First-principles data

Q: What does PBEsol give for NbSiC2 in R3m?
A: The N(E) within ~0.2 eV of EF is 0.459 states/eV per atom and the mean carrier speed at the Fermi energy is 3.417 10⁵ m/s.

Task: estimate the PBEsol result for MoAs in I41md (on the lattice of TaAs).
Answer: N(E) within ~0.2 eV of EF 0.775 states/eV per atom and mean carrier speed at the Fermi energy 3.229 10⁵ m/s

Q: What does WC give for Cu3Au-type LiAu3 (remark: doubtful)?
A: The N(E) within ~0.2 eV of EF is 0.253 states/eV per atom.

Task: estimate the PBEsol result for Ti2CN in R-3m.
Answer: N(E) within ~0.2 eV of EF 0.320 states/eV per atom and mean carrier speed at the Fermi energy 6.131 10⁵ m/s

Q: What does PBE give for MnFeNi6 in P4/mmm ((001) biaxial strain, ε∥ = +2.4%, ε⊥ = 0)?
A: The N(E) within ~0.2 eV of EF is 0.725 states/eV per atom, the spin polarization near the Fermi level is -47.10 %, the highest spin magnetic moment among all atomic sites is 3.441 μB, the strain energy per atom is 15.01 meV atom⁻¹ and the average of the two in-plane principal stresses (tension taken as positive) is 8.329 GPa.

Task: estimate the PBEsol result for NaTi2CAs in P4mm (uniaxial [100] strain of -3.6%, laterally clamped) (remark: doubtful).
Answer: N(E) within ~0.2 eV of EF 0.480 states/eV per atom

Q: What does PBE+D3(BJ) give for Ag2CuAl in P4/mmm?
A: The N(E) within ~0.2 eV of EF is 0.285 states/eV per atom and the mean carrier speed at the Fermi energy is 11.00 10⁵ m/s.

Task: estimate the PBE result for TiMoSi2 in Pmc21 (+2.25% biaxial strain in the (100) plane).
Answer: N(E) within ~0.2 eV of EF 0.824 states/eV per atom, strain energy per atom 9.059 meV atom⁻¹ and average of the two in-plane principal stresses (tension taken as positive) 3.711 GPa

Q: What does PBE give for TiHfGe2Si2 in C2 (lattice fixed to that of TiTaGe2Si2)?
A: The N(E) within ~0.2 eV of EF is 0.337 states/eV per atom.

Q: What does PBEsol give for YBi in Fm-3m (lattice fixed to that of YSb)?
A: The N(E) within ~0.2 eV of EF is 0.152 states/eV per atom and the mean carrier speed at the Fermi energy is 7.907 10⁵ m/s.

Task: estimate the WC result for PtAg in P-6m2 (under uniaxial strain of +2.25% in the [0001] direction).
Answer: N(E) within ~0.2 eV of EF 0.397 states/eV per atom, mean carrier speed at the Fermi energy 8.751 10⁵ m/s, strain energy per atom 4.735 meV atom⁻¹ and longitudinal stress in uniaxial tension (+) or compression (−) 4.827 GPa

Q: What does PBEsol give for zinc-blende NbN in F-43m?
A: The N(E) within ~0.2 eV of EF is 0.702 states/eV per atom, the mean carrier speed at the Fermi energy is 3.728 10⁵ m/s and the ΔE relative to P63/mmc (form 1) is 311.2 meV atom⁻¹.

Q: What does PBEsol give for TaVCSi in R3m?
A: The N(E) within ~0.2 eV of EF is 0.885 states/eV per atom and the mean carrier speed at the Fermi energy is 3.555 10⁵ m/s.

Q: What does PBEsol give for LiAlPI in P6_3mc (remark: doubtful)?
A: The N(E) within ~0.2 eV of EF is 0.155 states/eV per atom.

Task: estimate the LDA result for CoBN2 in P-3m1 (at 8 gigapascals).
Answer: N(E) within ~0.2 eV of EF 0.327 states/eV per atom

Q: What does PBEsol give for B27 TiSi (biaxial ε∥ = +3%, (100) plane)?
A: The N(E) within ~0.2 eV of EF is 0.328 states/eV per atom, the strain energy per atom is 22.34 meV atom⁻¹ and the average of the two in-plane principal stresses (tension taken as positive) is 8.093 GPa.

Task: estimate the LAK result for Mn2NiAuBi2 in R3m.
Answer: N(E) within ~0.2 eV of EF 0.198 states/eV per atom, spin polarization near the Fermi level 65.98 % and highest spin magnetic moment among all atomic sites 4.296 μB

Q: What does r2SCAN give for HfNb2N3 in I4/mmm (biaxial ε∥ = +0.5%, (110) plane)?
A: The N(E) within ~0.2 eV of EF is 0.309 states/eV per atom, the strain energy per atom is 1.151 meV atom⁻¹ and the average of the two in-plane principal stresses (tension taken as positive) is 3.271 GPa.

Task: estimate the r2SCAN result for LiLaBi2 in P4/nmm (uniaxial [110] strain of +1.5%, laterally clamped) (remark: doubtful).
Answer: N(E) within ~0.2 eV of EF 0.232 states/eV per atom and strain energy per atom 2.258 meV atom⁻¹

Q: What does WC give for AlB2-type HfB2 in P6/mmm (under uniaxial strain of +3% in the [0001] direction)?
A: The N(E) within ~0.2 eV of EF is 0.093 states/eV per atom.

Q: What does r2SCAN+D3(BJ) give for CuGaO2 in Cmmm (relaxed from Cmmm structure 1) (remark: doubtful)?
A: The N(E) within ~0.2 eV of EF is 0.213 states/eV per atom and the spin polarization near the Fermi level is -64.80 %.

Q: What does RPBE give for AgAu2Sn in F-43m (remark: doubtful)?
A: The N(E) within ~0.2 eV of EF is 0.278 states/eV per atom.

Q: What does r2SCAN give for ordered Zr0.5Ti0.5Si in Cmmm?
A: The N(E) within ~0.2 eV of EF is 0.530 states/eV per atom.

Q: What does r2SCAN give for AuAgPdSn in P3m1?
A: The N(E) within ~0.2 eV of EF is 0.403 states/eV per atom and the mean carrier speed at the Fermi energy is 8.188 10⁵ m/s.